PBEsol+DMFT gives Lu_Ba in cubic BaFeO₃ (1 in 8) a highest long-lived on-site d-electron moment in the paramagnetic (PM) phase of 3.847 Bohr magnetons and a max. instantaneous d moment of 3.996 Bohr magnetons.
PBEsol+DMFT gives Nb_Ir in intermetallic CrIr₃ (No. 221) (16.7% Nb) a highest long-lived on-site d-electron moment in the paramagnetic (PM) phase of 1.106 Bohr magnetons and a max. instantaneous d moment of 2.301 Bohr magnetons.